{"formula": "rock salt calcium telluride", "case": "biaxially strained by -3% in the (111) plane, cell otherwise fixed", "xc": "TPSS", "total energy per atom referenced to zero strain [meV atom⁻¹]": 17.94, "mean in-plane stress σ_∥ (positive = tensile) [GPa]": -3.005}
{"formula": "niobium metal", "sg": "No. 229", "case": "+1.5% biaxial strain parallel to (001)", "xc": "EAM (force field)", "total energy per atom referenced to zero strain [meV atom⁻¹]": 5.179, "mean in-plane stress σ_∥ (positive = tensile) [GPa]": 2.890}
{"formula": "HfSiC2", "sg": "No. 156", "case": "-1.6% [1-100] uniaxial strain", "xc": "SevenNet-0 (machine-learned potential)", "total energy per atom referenced to zero strain [meV atom⁻¹]": 2.293, "uniaxial tensile stress (negative in compression) [GPa]": -3.532}
{"formula": "antifluorite beryllium carbide", "case": "biaxially strained by +1.6% in the (001) plane, cell otherwise fixed", "xc": "DFT (PBE)", "total energy per atom referenced to zero strain [meV atom⁻¹]": 5.400, "mean in-plane stress σ_∥ (positive = tensile) [GPa]": 8.816}
{"formula": "wurtzite zinc(II) oxide", "case": "biaxially strained by +2.25% in the (0001) plane, cell otherwise fixed", "xc": "PET-OMat-S+D3(BJ) (machine-learned potential)", "total energy per atom referenced to zero strain [meV atom⁻¹]": 10.95, "mean in-plane stress σ_∥ (positive = tensile) [GPa]": 6.237}
{"formula": "zinc-blende CdTe", "sg": "F-43m", "case": "+1.5% biaxial strain in the (001) plane", "xc": "DFT (PBE)", "total energy per atom referenced to zero strain [meV atom⁻¹]": 1.899, "mean in-plane stress σ_∥ (positive = tensile) [GPa]": 0.548}
{"formula": "hexagonal zinc telluride", "sg": "No. 186", "case": "-1.2% biaxial strain parallel to (0001)", "xc": "DFT (PBEsol)", "total energy per atom referenced to zero strain [meV atom⁻¹]": 2.925, "mean in-plane stress σ_∥ (positive = tensile) [GPa]": -1.333}
{"formula": "zinc blende ZnS", "sg": "No. 216", "case": "-1% biaxial strain parallel to (001)", "xc": "DFT (PBEsol)", "total energy per atom referenced to zero strain [meV atom⁻¹]": 1.291, "mean in-plane stress σ_∥ (positive = tensile) [GPa]": -0.966}
{"formula": "ordered Si0.5Ge0.25Sn0.25", "sg": "No. 115", "case": "+2% biaxial strain parallel to (001)", "xc": "CHGNet 0.3.0 (machine-learned potential)", "total energy per atom referenced to zero strain [meV atom⁻¹]": 2.788, "mean in-plane stress σ_∥ (positive = tensile) [GPa]": 0.795}
{"formula": "MgZnO2", "sg": "R-3m", "case": "-0.8% uniaxial strain along [1-100]", "xc": "PET-OMAD-S (machine-learned potential)", "total energy per atom referenced to zero strain [meV atom⁻¹]": 0.465, "uniaxial tensile stress (negative in compression) [GPa]": -2.000}
{"formula": "layered LiCoO2", "sg": "R-3m", "case": "-2% biaxial strain in the (10-10) plane", "xc": "DFT (PBEsol)", "total energy per atom referenced to zero strain [meV atom⁻¹]": 6.853}
{"formula": "Na2Te", "sg": "Fm-3m", "case": "+1.6% uniaxial strain along [110], other dimensions held", "xc": "SCAN", "total energy per atom referenced to zero strain [meV atom⁻¹]": 1.420, "uniaxial tensile stress (negative in compression) [GPa]": 0.787}